Calculated properties

r2SCAN meta-GGA run on amorphous GaZnO_x (Ga/Zn = 5/1), Ga atom (neighbours O at 1.81, 1.83, 1.90 and 1.98 Å; nearest metal Ga at 3.16 Å; 3.32 Å from the defect) at an O vacancy (charge +2; the missing O was bonded to 3 Ga; nearest metals Ga at 1.8 Å, Ga at 2.4 Å, Ga at 2.6 Å, Ga at 2.9 Å and Ga at 3.3 Å) (remark: such values missed their lab check; a learned potential made the glass; includes a lasting rearrangement of the glass) finished: quadrupole interaction constant C_Q of the ⁷¹Ga nucleus = 18.9 MHz, asymmetry parameter of the nuclear quadrupole interaction = 0.83